Simulation summary

crystal; case; theory; remark; elastic tensor component C44 [GPa]; elastic tensor component C55 [GPa]; elastic tensor component C66 [GPa]
polar orthorhombic (Pca21) ZrO2 with Y on 6.25% of the cation sites and Cl on 3.12% of the anion sites; zero stress, single Zr30Y2O62Cl2 SQS, single domain, axis 1 ∥ long axis, axis 3 ∥ P (fluorite reference); DFT-LDA; not checked against measurements; 80; 89; 119
polar orthorhombic (Pca21) Hf0.5Zr0.5O2 with Ga on 3.12% of the cation sites and F on 1.56% of the anion sites; zero stress, single Zr16Hf15GaO63F SQS, single domain, axis 1 ∥ long axis, axis 3 ∥ P (fluorite reference); DFT-LDA; not checked against measurements; 84; 90; 130
polar Pca2₁ phase of Hf0.5Zr0.5O2 with 6.25 cat.% Li and compensating vacancies on 4.69% of O sites; zero stress, single Hf15Zr15Li2O61 SQS, single domain, axis 1 ∥ long axis, axis 3 ∥ P (fluorite reference); DFT (PBEsol); "not checked against measurements; the polar phase is strongly distorted"; 62; 58; 77
polar orthorhombic (Pca21) Hf0.25Zr0.75O2 with Sr on 6.25% of the cation sites and compensating vacancies on 3.12% of the O sites; stress-free, one quasi-random Zr23Hf7Sr2O62 cell, single domain, axis 1 the long one and 3 along the polarization as counted from fluorite; DFT (PBEsol); not checked against measurements; 78; 70; 97
Se-substituted polar orthorhombic Hf0.5Zr0.5O2 (Pca2_1) with Se on 1.56% of the anion sites; zero stress, single Hf16Zr16O63Se SQS, single domain, axis 1 ∥ long axis, axis 3 ∥ P (fluorite reference); r2SCAN meta-GGA; not checked against measurements; 85; 85; 116
orthorhombic ZrO2 (Pca21, No. 29) with 12.5% of its cations replaced by Al, one (001) cation plane being filled before the adjacent one is started, and 3.12% of its O sites left vacant to balance the charge; fully relaxed (zero stress), Zr28Al4O62 supercell, single ferroelectric domain, Voigt axes 1 ∥ long lattice vector and 3 ∥ P counted from fluorite; DFT (PBEsol); not checked against measurements; 54; 32; 86
polar orthorhombic (Pca21) Hf0.5Zr0.5O2 with Sc on 3.12% of the cation sites and F on 1.56% of the anion sites; zero stress, single Zr16Hf15ScO63F SQS, single domain, axis 1 ∥ long axis, axis 3 ∥ P (fluorite reference); DFT-LDA; not checked against measurements; 90; 97; 135
orthorhombic Pca2_1 HfO2 with Y and Ce on 6.25% and 3.12% of the cation sites and compensating V_O on 1.56% of the O sites; zero stress, single Hf29Y2CeO63 SQS, single domain, axis 1 ∥ long axis, axis 3 ∥ P (fluorite reference); r²SCAN+rVV10; not checked against measurements; 89; 86; 120
polar orthorhombic (Pca21) Hf0.25Zr0.75O2 with Mg on 6.25% of the cation sites and compensating vacancies on 3.12% of the O sites; stress-free, one quasi-random Zr23Hf7Mg2O62 cell, single domain, axis 1 the long one and 3 along the polarization as counted from fluorite; DFT (PBEsol); not checked against measurements; 69; 71; 96
polar orthorhombic (Pca21) Hf0.5Zr0.5O2 with Sn on 6.25% of the cation sites; (111) film at -2% biaxial strain, one quasi-random Hf15Zr15Sn2O64 cell, single domain, axis 1 the long one and 3 along the polarization as counted from fluorite; DFT-LDA; not checked against measurements; 94; 104; 144